First-principles data

Crystal	Space group	System	Functional	Remark	Result
AlAuNiZr(10-10) surface	P-3m1, trigonal	thickness t = 14.7 Å	SOGGA	doubtful: it includes the strain energy of another functional's geometry	γ<sub>surf</sub> 2.4 J/m²
ScHfZr6	Amm2	neutral Hf vacancy, 32-atom cell	HSE06	-	average DOS within approximately ±0.4 eV of the Fermi level 0.705 states/eV per atom
Sn2Mo2S7Te	Cm	Se substituting for S (site 4 of 5), 1 in 28	r2SCAN	-	substitution energy 0.3 eV
WO<sub>2</sub>F<sub>2</sub>	Cc, monoclinic	freestanding sheet, 2-layer-thick film	HSE06	-	theoretical electronic band gap 3.6 eV
InIr<sub>4</sub>La<sub>2</sub>As<sub>3</sub>	P-4m2, tetragonal	neutral arsenic-site vacancy (5-fold site), cell size N<sub>atoms</sub> = 30	optPBE-vdW	-	average DOS within approximately ±0.4 eV of the Fermi level 0.461 states/eV per atom
Ag<sub>2</sub>FeLa<sub>5</sub>(010) surface	Pbam, orthorhombic	thickness t = 18.3 Å	PBEsol	-	vacuum work function 3.1 eV
Rb3KCu2P2	Pm	neutral Rb vacancy (site 3 of 3), 32-atom cell, from the pure elements	MACE-MPA-0 (machine-learned potential)	-	energy of formation 0.2 eV
Ni<sub>2</sub>SrAs<sub>2</sub>O<sub>8</sub>	R-3, rhombohedral	neutral arsenic on the nickel site, cell size N<sub>atoms</sub> = 52	PBEsol+DMFT	-	maximum long-time d-shell magnetic moment in the paramagnetic phase 1.880 μB; largest instantaneous d-shell moment m<sub>inst</sub> 1.916 μB